{"compound": "Pb4SSe2Te", "space_group": "C2/m", "system": "+1.5% biaxial strain in the (001) plane", "method": "PET-OMAD-S (machine-learned potential)", "volume [Å³ per atom]": 29.3}